Calculated properties

Formula	Case	Functional	Remark	Result
Zn(acac)2 adsorbed on bare Cu(111)	coverage 0.67 per nm², intact	rev-vdW-DF2	the same calculation in r2SCAN+rVV10 missed its lab check	adsorption energy E_ads (negative = exothermic) -1.25 eV
second transition state in the aqueous cleavage of the Si-Si bond of SiF-Si at a corner of a ten-atom cage cut from silicon and capped with H, as on a (111) face (a cluster model of silicon) by water	3 further explicit waters, in pure water, associative path; at this point: Si-Si breaks and 2 H transfers	B3LYP-D4/C-PCM	-	length of the Si–Si bond to the leaving group 3.635 Å; magnitude of the unstable-mode frequency 109 1/cm
surface reaction between WCl5* and AlH3* giving AlH3Cl* and WCl4* on tungsten (110)	-	harmonic transition-state theory on r²SCAN+rVV10//rev-vdW-DF2	the same calculation in rev-vdW-DF2 missed its lab check on barriers; the barrier may be far too high, as the path may not begin at the reactant's lowest pose; only an estimate, as no saddle converged	log₁₀(k1/s⁻¹), forward step, per site with θ = 1 for each adsorbed reactant, T = 200 °C 0.1; log₁₀(k1/s⁻¹), forward step, per site with θ = 1 for each adsorbed reactant, T = 300 °C 2.3; log₁₀(k1/s⁻¹), forward step, per site with θ = 1 for each adsorbed reactant, T = 400 °C 3.9; log₁₀(k_−1/s⁻¹), reverse step, per site with θ = 1 for each reacting adsorbate, T = 300 °C -5.6
non-polar orthorhombic (Pbcn) HfO2 with Gd on 6.25% of the cation sites, Ti on 3.12% of the cation sites and compensating vacancies on 1.56% of the O sites	stress-free, one quasi-random Hf29Gd2TiO63 cell	DFT (PBEsol)	not checked against measurements	ΔE relative to the polar Pca2_1 phase 77.5 meV per formula unit